Simulation summary

Cs2IrCl2F4 (I4/mmm, no. 139) | HSE06 | theoretical band gap: 1.95 eV
Cs4CdSb2 (cesium cadmium antimonide) (R-3m, no. 166), 121Sb Mössbauer spectrum | r²SCAN+rVV10 | isomer shift against InSb (Sb): 0.43 mm/s | quadrupole coupling (Sb): -7.22 mm/s | field gradient Vzz (Sb): 16.5 ×10²¹ V/m² | field gradient's asymmetry (Sb): 0.00
Fe2Ni6Rh (C2/m) | r²SCAN | nearest neighbours (Ni–Ni): 2.44 Å | nearest neighbours (Fe–Ni): 2.45 Å | nearest neighbours (Ni–Rh): 2.53 Å
NaMgGa(SO4)3 (R3c) | r²SCAN | energy of formation: -1.86 eV per atom
Ba4CaCu2O6(CO3) (Amm2) | r²SCAN (remark: Its Cu is formally divalent, but has no moment here. Opposed spins weren't tried, and may lie lower and have a far wider gap, so this state and its values may be false) | distance to the next valence band: 0.03 eV
Ba-Mg-Pd compound BaMg4Pd (Pmma, no. 51) | r²SCAN | elastic constant (C44): 23.5 GPa | elastic constant (C55): 16.3 GPa | elastic constant (C66): 27.9 GPa
Ca-Pd-Zn compound Ca4PdZn3 (Pmm2, no. 25) | r²SCAN (remark: metallic, and in good metals electrons carry most of the heat) | bulk over shear modulus: 2.13 | longitudinal sound speed: 4.03 km/s | transverse sound speed: 2.16 km/s | mean sound speed: 2.42 km/s | Debye temperature: 245 K | minimum lattice thermal conductivity: 0.54 W/(m K)
Y2Co3P4 (P-4m2) | r²SCAN | resistivity times mean free path along worst axis: 22.1 ×10⁻¹⁶ Ω m² | spin polarisation of current: 10 %
TaV2O6 (Amm2) | r²SCAN+U | bulk modulus: 215 GPa
Sr6CuRu2O12 (C2/m) | r²SCAN | nearest neighbours (Ru–O): 1.88 Å | nearest neighbours (Cu–O): 2.00 Å | nearest neighbours (Sr–O): 2.42 Å
ZnMnAs2O7 (P21/c) | r²SCAN+U | shear modulus: 41.1 GPa | Young's modulus: 110 GPa | Poisson ratio: 0.34 | density: 4.71 g/cm³ | hydrostatic bulk modulus: 115 GPa | universal anisotropy index: 0.52
Ba3AgSb2O9 (P-3m1, no. 164), 121Sb Mössbauer spectrum | r²SCAN | isomer shift against InSb (Sb): 6.95 mm/s | quadrupole coupling (Sb): -2.01 mm/s | field gradient Vzz (Sb): 4.58 ×10²¹ V/m² | field gradient's asymmetry (Sb): 0.00